DFT results

With GGA-PBEsol, we obtain for chalcopyrite AgAlSe2 [I-42d, No. 122] a bulk modulus B_0 of 62 GPa.

With GGA-PBEsol, we obtain for MgPd5Te [P4/mmm, No. 123] a bulk modulus B_0 of 146 GPa.

With GGA-PBEsol, we obtain for Mo2SnPb3 [Fmm2, No. 42] a bulk modulus B_0 of 113 GPa.

With GGA-PBEsol, we obtain for TiPdAu [I4mm, No. 107] a bulk modulus B_0 of 186 GPa.

Calculations on KNaIn2Si2 [P4mm, No. 99] with GGA-PBEsol yield a bulk modulus B_0 of 29 GPa.

With PET-MAD-S 1.6+D3(BJ) (machine-learned potential), we obtain for MgSnF6 [Fm-3m] a bulk modulus B_0 of 82 GPa.

With GGA-PBEsol, we obtain for BaMgAu2Sn [I-4m2, No. 119] a bulk modulus B_0 of 64 GPa.

With GGA-PBEsol, we obtain for Al7P5Sb2 [R3m, No. 160] a bulk modulus B_0 of 73 GPa.

Calculations on Ta4Nb3 [P6/mmm, No. 191] with GGA-PBEsol yield a bulk modulus B_0 of 194 GPa.

Calculations on NbGeP [P4/nmm, No. 129] with HISS yield a bulk modulus B_0 of 182 GPa.

Calculations on MgIn2GeN4 [I-42m, No. 121] with PET-MAD-S 1.6 (machine-learned potential) yield a bulk modulus B_0 of 145 GPa.

With MACE-MPA-0 (machine-learned potential), we obtain for LiAgZnGeTe4 [I-4, No. 82] a bulk modulus B_0 of 31 GPa.

With PET-OMAD-S (machine-learned potential), we obtain for Mg5ZnSe2Te4 [P3m1, No. 156] a bulk modulus B_0 of 39 GPa.

With GGA-PBEsol, we obtain for TaIr3Al2 [P4/mmm] a bulk modulus B_0 of 267 GPa.

Calculations on NbW2RuN4 [P3m1, No. 156] with PET-MAD-S 1.6 (machine-learned potential) yield a bulk modulus B_0 of 272 GPa.

With r²SCAN, we obtain for ordered Si0.75Ge0.25O2 [C2, No. 5] a bulk modulus B_0 of 16 GPa.

With PET-MAD-S 1.6 (machine-learned potential), we obtain for Y2AlN3 [P-3m1, No. 164] a bulk modulus B_0 of 177 GPa.

Calculations on Be4IrAl [F-43m] with PET-OMAD-S (machine-learned potential) yield a bulk modulus B_0 of 166 GPa.

With SevenNet-0 (machine-learned potential), we obtain for CaZrP2O8 [P-3m1, No. 164] a bulk modulus B_0 of 67 GPa.

Calculations on NbPd2Al [P4/mmm] with GGA-PBEsol yield a bulk modulus B_0 of 195 GPa.

Calculations on Y3Sc2GaN6 [P4/mmm, No. 123] with HSE12 yield a bulk modulus B_0 of 190 GPa.

Calculations on HfTiZnIn [P4mm, No. 99] with GGA-PBEsol yield a bulk modulus B_0 of 113 GPa.

With PET-OMAD-S (machine-learned potential), we obtain for ordered ZnSe0.5Te0.5 [P3m1, No. 156] a bulk modulus B_0 of 55 GPa.

Calculations on Cu2TlGaSe4 [I-4, No. 82] with PET-OMAD-S (machine-learned potential) yield a bulk modulus B_0 of 60 GPa.

Calculations on Ca2Ag2SeTeF2 [P4mm, No. 99] with PBE0 yield a bulk modulus B_0 of 59 GPa.

Calculations on ZrNbCN [Pmma] with PET-OMat-S (machine-learned potential) yield a bulk modulus B_0 of 243 GPa.

With GGA-PBEsol, we obtain for FrFeF6 [R-3m, No. 166] a bulk modulus B_0 of 13 GPa.

Calculations on TaTiB4 [Pmma, No. 51] ((2,2) superlattice) with GGA-PBEsol yield a bulk modulus B_0 of 294 GPa.

Calculations on ordered InAs0.8Sb0.2 [I-4m2, No. 119] with PET-OMAD-S (machine-learned potential) yield a bulk modulus B_0 of 49 GPa.

With PET-MAD-S 1.6 (machine-learned potential), we obtain for Ti6MoSn [Pm-3, No. 200] a bulk modulus B_0 of 116 GPa.

With PET-MAD-S 1.6 (machine-learned potential), we obtain for Pb5SnS5Se [P3m1, No. 156] a bulk modulus B_0 of 55 GPa.

Calculations on ScAlTa2O8 [Imm2, No. 44] with GGA-PBEsol yield a bulk modulus B_0 of 217 GPa.